We ran PBEsol on Sr$_{3}$SeTe$_{2}$ [#164] and found that its elastic stiffness c13 is 27.45 GPa, its elastic stiffness c33 is 60.74 GPa, its elastic stiffness c44 is 32.47 GPa, its Poisson's ratio (Voigt–Reuss–Hill average) is 0.243, its longitudinal acoustic velocity (polycrystalline average) is 3.802 km s⁻¹ and its v$_{t}$ (polycrystal) is 2.215 km s⁻¹.
We ran vdW-DF3-opt1 on TiNb$_{2}$SiC$_{4}$ [#156] and found that its formation energy per atom is -0.03 eV/atom.
We ran GW (G₀W₀@r2SCAN) on the barium manganese tungsten oxide BaMnWO$_{6}$ [#149] (+2% uniaxial strain parallel to [11$\bar{2}$0]) and found that its calculated E$_{g}$ is 3.60 eV.
We ran mBEEF on Y$_{2}$PtAu intermetallic [#225] and found that its density of states within about 0.2 eV of the Fermi energy is 0.612 states/eV per atom and its Fermi velocity averaged over the Fermi surface is 6.462 10⁵ m/s.
When Cs2NaZnF6 [Fm-3m] (at 4 GPa) is calculated with OFR2 (remark: doubtful: the average over energy may be far from the value at the Fermi level itself, and can even change the other way), the density of states within about 0.2 eV of the Fermi energy is 0.893 states/eV per atom.
When CrB2 [R-3m] is calculated with r2SCAN, the wavenumber of the lowest-lying optical phonon at the Brillouin zone centre (negative if imaginary) is 277.0 cm⁻¹.
When Ti$_{3}$RuCN [#38] (lattice fixed to that of HfTi$_{3}$CN) is calculated with PBEsol, the density of states within about 0.2 eV of the Fermi energy is 0.716 states/eV per atom.
We ran OFR2 on ErCu4Zn [F-43m] and found that its density of states within about 0.2 eV of the Fermi energy is 0.907 states/eV per atom, its spin polarization near the Fermi level is -47.43 % and its largest local spin magnetic moment μ$_{spin}$ is 2.674 Bohr magnetons.
We ran PBEsol on Mn$_{2}$CaSi$_{2}$N [#139] (remark: not the ground state) and found that its elastic stiffness c13 is 112.8 GPa, its elastic stiffness c33 is 376.8 GPa, its elastic stiffness c44 is 59.23 GPa, its largest local spin magnetic moment μ$_{spin}$ is 1.098 Bohr magnetons and its Poisson's ratio (Voigt–Reuss–Hill average) is 0.347.
When ZrNiCuSi2 [I-4m2] (+2.4% uniaxial strain along [100]) is calculated with r2SCAN+rVV10, the calculated E$_{g}$ is 0.00 eV.
When Ba$_{2}$SiS$_{2}$Se$_{2}$ [#11] is calculated with r2SCAN (remark: doubtful), the electron band mass is 1.27 m0.
We ran LDA on AlLiNaKH$_{6}$ [#216] (remark: doubtful: it includes the strain energy of another functional's geometry) and found that its mixing enthalpy with respect to Fm$\bar{3}$m K$_{2}$LiAlH$_{6}$ and Fm$\bar{3}$m Na$_{2}$LiAlH$_{6}$ is 5.047 meV/atom.
When the palladium germanide Pd$_{5}$Ge [#155] is calculated with r2SCAN (remark: without LO-TO splitting), the highest phonon wavenumber at q = 0 (without LO–TO splitting) is 221 cm⁻¹.
We ran LDA on Hf$_{2}$Cl$_{4}$IBr$_{3}$ [#1] (remark: doubtful: it includes the strain energy of another functional's geometry) and found that its mixing enthalpy with respect to P2/c HfCl$_{2}$Br$_{2}$ and P2/c HfCl$_{2}$I$_{2}$ is 1.545 meV/atom.
We ran PBEsol+DMFT on the tantalum niobium vanadium nitride Ta$_{3}$NbVN$_{5}$ [#156] and found that its calculated E$_{g}$ is 0.00 eV.
When the strontium hafnium selenide Sr$_{2}$HfSe$_{4}$ [#55] (lattice fixed to that of Sr$_{2}$HfS$_{4}$) is calculated with PBEsol, the calculated E$_{g}$ is 0.56 eV.